First-principles data

Mo (Im-3m), solute Ru on the (110) surface, unreconstructed, with the step along [1-11], on the vicinal (5 4 -1) surface with terraces 11.5 Å wide, one Ru per 8.1 Å of step, with Ru in place of a step-edge Mo atom | PBEsol | magnetic moment of Ru: 0.0 μB